Calculated properties

rev-vdW-DF2 gives the band of the scissor of SiH2 bonded to C and Cl (one mode per cell) at the reacting site after the step SiH2Cl2(g) → SiH2Cl* + Cl* (at the two atoms of one dimer (bare Si and bare C)) on Si(001)-2×1 with adsorbed H on all spectator sites (simulation cell of 2.4 nm²) (remark: the product may have lower forms) a harmonic wavenumber of 914 cm-1.
r2SCAN ΔSCF on r2SCAN+rVV10 geometries gives a surface Hf atom (bonded to 6 O, and to O of the adsorbate; 1.8 Å below the adsorbate-free surface's top heavy atom) beside intact adsorbed EtOH on hydroxylated monoclinic HfO2(-111), with 2.3 terminal OH and 2.3 bridging OH per nm² (coverage 0.76 per nm²) (remark: its lab check passed, but had no case like this; less sure for a transition metal in a compound) a core-level Hf 4f7/2 binding-energy shift (relative to the substrate's own line) of 0.16 eV, an initial-state part of the Hf 4f7/2 shift (relative to the substrate's own line) of 0.09 eV and a final-state (screening) part of the Hf 4f7/2 shift (relative to the substrate's own line) of 0.07 eV.
PBEsol predicts that the solute Ag on the (110) surface of Mo [Im-3m] (unreconstructed, with the step along [1-11], on the vicinal (5 4 -1) surface with terraces 11.5 Å wide, one Ag per 8.1 Å of step, with Ag in place of a top-layer Mo atom at the step's foot) (remark: converged only to about 0.04 eV) has a change in the work function from the clean surface's of 0.02 eV.
r2SCAN+rVV10 gives the reaction [C2H4S2]H* + Ru(EtCp)2 → [C2H4S2]Ru(EtCp)* + EtCpH (Ru(EtCp)2 = bis(ethylcyclopentadienyl)ruthenium) at a full inhibitor layer of 1,2-ethanedithiol (bound by ethanedithiol → C2H5S2* + ½ H2; 3.2 per nm²) on pristine Ru(0001) (supercell area of 1.57 nm²) (remark: not checked against measurements; other bonds change too) a reaction energy (from the separated reactants to the separated products) of -1.23 eV.